r2SCAN+rVV10 gives the reaction H(g) → H(surface) on Si(110):H (one H atop each top-layer Si atom) at an added H coverage of 9.6 per nm² (1.25 nm^2 surface supercell) (remark: this method missed its lab check on metals; a rebuilt layer, which a real surface needn't reach) an avg. reaction energy, zero to current coverage of -2.24 eV.